Calculations on ScCo3Ge2 [C2/m, No. 12] with HSE yield a calculated band gap of 0.00 eV. Calculations on Fr2CuMnS4 [Fddd, No. 70] with HSE yield a calculated band gap of 0.83 eV. With r²SCAN, we obtain for TiNbP [Pnma] a field gradient Vzz (Ti) of -1.34 ×10²¹ V/m², a field gradient's asymmetry (Ti) of 0.91, a quadrupole coupling size (Ti) of 7.97 MHz, a highest NQR line (Ti) of 1.56 MHz, a field gradient Vzz (Nb) of -1.98 ×10²¹ V/m² and a field gradient's asymmetry (Nb) of 0.37. With r²SCAN, we obtain for La8IrAg2 [C2/m, No. 12] a unscreened plasma energy of free electrons of 2.22 eV, a least unscreened plasma energy over polarisations of 2.05 eV, a lowest plasmon of 11.13 eV, a plasmonic quality −ε1/ε2 at 633 nm of 0.52, a sunlight absorbed by an opaque piece of 35 % and a daylight through a 10 nm film of 24 %. Calculations on NbVIr2 [P4/mmm, No. 123] with r²SCAN yield a field gradient Vzz (Nb) of -1.98 ×10²¹ V/m², a field gradient's asymmetry (Nb) of 0.14, a quadrupole coupling size (Nb) of 15.4 MHz, a highest NQR line (Nb) of 2.56 MHz, a field gradient Vzz (V) of 1.81 ×10²¹ V/m² and a field gradient's asymmetry (V) of 0.56. With r²SCAN, we obtain for CuInHfS3 [P21/m, No. 11] a field gradient Vzz (Cu) of 1.59 ×10²¹ V/m², a field gradient's asymmetry (Cu) of 0.05, a quadrupole coupling size (Cu) of 8.47 MHz, a highest NQR line (Cu) of 4.23 MHz, a field gradient Vzz (In) of 2.00 ×10²¹ V/m² and a field gradient's asymmetry (In) of 0.69. With r²SCAN, we obtain for Pb2NpO5 [Immm, No. 71] a net magnetic moment of 0.00 μB per atom. Calculations on Ni4GaB [Immm] with r²SCAN yield a quadrupole coupling size (B) of 0.429 MHz and a highest NQR line (B) of 0.214 MHz. With r²SCAN, we obtain for RbBa3SbO6 [R-3c] a mean Bader charge (Rb) of 0.79 e, a mean Bader charge (Ba) of 1.56 e, a mean Bader charge (Sb) of 2.87 e and a mean Bader charge (O) of -1.39 e. Calculations on PbNiCo3O8 [C2/m, No. 12] with r²SCAN+U yield an electron density of states mass of 0.66 m_e, an effective density of conduction states at 300 K of 1.4e+19 per cm³, a distance to the next conduction band of its spin of 0.34 eV, a hole mass of 1.1 m_e, a hole density of states mass of 2.3 m_e and an effective density of valence states at 300 K of 9e+19 per cm³. Calculations on La3YCu2O8 [P4mm, No. 99] with r²SCAN+U yield an electrons per atom (filled shells, La 5d) of 1.2, a band centre from the valence band top (filled shells, La 5d) of -2.17 eV, an electrons per atom (filled shells, La 4f) of 0.2, a band centre from the valence band top (filled shells, La 4f) of -1.15 eV, an electrons per atom (filled shells, Y 4d) of 1.2 and a band centre from the valence band top (filled shells, Y 4d) of -2.20 eV. With r²SCAN+U, we obtain for BiCoRuO6 [P312, No. 149] a quadrupole coupling size (Co) of 1.15 MHz, a highest NQR line (Co) of 0.246 MHz, a field gradient Vzz (Ru) of 2.55 ×10²¹ V/m², a field gradient's asymmetry (Ru) of 0.00, a quadrupole coupling size (Ru) of 28.4 MHz and a highest NQR line (Ru) of 8.52 MHz. Calculations on Ta2AuZn [Cmm2, No. 35] with r²SCAN yield a states at the Fermi level per eV per atom of its element (Ta 5d) of 0.79, a states at the Fermi level per eV per atom of its element (Au 5d) of 0.12 and a states at the Fermi level per eV per atom of its element (Zn 3d) of 0.015. With r²SCAN, we obtain for ScHf2ZrP4 [P2/m, No. 10] an elastic constant (C46) of 40.5 GPa. With r²SCAN, we obtain for CaLaIrGa [Amm2, No. 38] an interband ε2 (3 eV) of 11 and an interband ε2 (5 eV) of 4.6. Calculations on Ba2InGa3Sn4 [P-4m2] with r²SCAN yield a colour CIELAB (L*) of 82, a colour CIELAB (a*) of -1, a colour CIELAB (b*) of -2 and a colour CIELAB (C*) of 3. Calculations on CsGeAsCl6 [P312, No. 149] with r²SCAN+rVV10 yield an electron density of states mass of 1.2 m_e, an effective density of conduction states at 300 K of 3.1e+19 per cm³, a distance to the next conduction band of 0.29 eV, a hole mass of 26 m_e, a hole density of states mass of 24 m_e and an effective density of valence states at 300 K of 2.9e+21 per cm³. Calculations on Mg2Mn3O7 [P-1, No. 2] with HSE yield a calculated band gap of 2.19 eV. With HSE, we obtain for KCuZrTeS2 [Cmcm, No. 63] a calculated least direct gap of 0.34 eV, a calculated band gap with spin-orbit coupling of 0.30 eV and a calculated least direct gap with spin-orbit coupling of 0.30 eV. Calculations on La4Ga [P-421c] with r²SCAN yield a states at the Fermi level per eV per atom of its element (La 5d) of 0.98, a states at the Fermi level per eV per atom of its element (La 4f) of 0.10, a states at the Fermi level per eV per atom of its element (Ga 4s) of 0.019 and a states at the Fermi level per eV per atom of its element (Ga 4p) of 0.48. With r²SCAN+rVV10, we obtain for Rb2KGeBr5 [Cmc21, No. 36] a mean Bader basin volume (Rb) of 29.1 Å³, a mean Bader basin volume (K) of 22.7 Å³, a mean Bader basin volume (Ge) of 19.4 Å³ and a mean Bader basin volume (Br) of 41.1 Å³. With r²SCAN, we obtain for Mg4SnGe [P4/mmm, No. 123] an energy above hull of 17 meV/atom, a cohesive energy of 2.62 eV/atom, a density of 3.38 g/cm³ and a formation energy with spin-orbit coupling of -0.289 eV/atom. With r²SCAN+U, we obtain for Sr2CrTaO6 [Fm-3m, No. 225] a net magnetic moment of 0.00 μB per atom. With r²SCAN, we obtain for YIr2Ge2 [I4/mmm, No. 139] a unscreened plasma energy of free electrons of 4.34 eV, a least unscreened plasma energy over polarisations of 3.59 eV, a lowest plasmon of 17.29 eV, a sunlight absorbed by an opaque piece of 48 %, a daylight through a 10 nm film of 32 % and a width of hyperbolic range of 0.00 eV.